Computed values

[PET-MAD-S 1.6+D3(BJ) (machine-learned potential)] Al2Se5 (Cc): atomic volume = 25.1 Å³/atom